DFT results

According to r²SCAN-D4//ωB97X-D3(BJ) (ωB97X-V for some structures), the gas-phase reaction of Ru(C6H6) with H2 giving the oxidative-addition product RuH2(C6H6) (remark: the same calculation in ωB97M-V missed its lab check on activation energies; DFT didn't confirm the whole path) has a relative enthalpy of the triplet transition state for step 2 of 2 at 298 K (separated reactants = 0) of -82.1 kJ mol⁻¹. According to PW6B95-D3(BJ)//ωB97X-D3(BJ), the exchange reaction RhCl3(g) + BH3(g) → RhHCl2(g) + BH2Cl(g) (remark: not checked against measurements; a ground state's spin is unsure; part of the path wasn't followed, so the barrier may be higher) has a transition-state enthalpy at 298 K (relative to the separated reactants, triplet path) of -74.5 kJ/mol. At the ωB97M-V//ωB97X-D3(BJ) level, the gas-phase oxygen transfer Ir(acac)(CO)2 + N2O → IrO(acac)(CO)2 + N2 (acac: acetylacetonate) (remark: this method missed its lab check on activation energies) shows a relative enthalpy ΔH of the singlet TS in step 1 of 2 at 298 K (separated reactants as zero) of 178.7 kJ mol⁻¹. At the PBE0-D3(BJ)//ωB97X-D3(BJ) (ωB97X-V for some structures) level, the gas-phase oxygen transfer Ru(C6H6) + N2O → RuO(C6H6) + N2 (remark: the same calculation in ωB97M-V missed its lab check on activation energies; DFT didn't confirm the whole path) shows a relative enthalpy of the triplet transition state for step 2 of 2 at 298 K (separated reactants = 0) of -58.3 kJ mol⁻¹. At the r²SCAN-D4//ωB97X-D3(BJ) level, the gas-phase ligand exchange Pt(MeCp)(CH3)3 + AlH3 → PtH(MeCp)(CH3)2 + AlH2(CH3) (remark: not checked against measurements) shows a relative enthalpy ΔH of the singlet TS in step 2 of 2 at 298 K (separated reactants as zero) of -44.9 kJ mol⁻¹. According to ωB97M-V//ωB97X-D3(BJ), the gas-phase silylation Rh(hfac)(CO)2 + Si2H6 → Rh(SiH3)(CO)2 + SiH3OC(CF3)(CHC(CF3)(O)) (hfac: hexafluoroacetylacetonate) (remark: not checked against measurements) has a relative enthalpy ΔH of the singlet TS in step 1 of 2 at 298 K (separated reactants as zero) of 65.9 kJ mol⁻¹. At the ωB97M-V//ωB97X-D3(BJ) level, the exchange reaction Ti(CH3)Cl3(g) + BH3(g) → TiHCl3(g) + BH2CH3(g) (remark: not checked against measurements; part of the path wasn't followed, so the barrier may be higher) shows a ΔH‡(298 K) from separated reactants on the singlet surface of 4.1 kJ mol⁻¹. At the r²SCAN-D4//ωB97X-D3(BJ) level, the exchange reaction BF3(g) + BCl3(g) → BClF2(g) + BCl2F(g) (remark: not checked against measurements) shows a relative enthalpy ΔH of the singlet TS in step 1 of 2 at 298 K (separated reactants as zero) of 52.6 kJ mol⁻¹.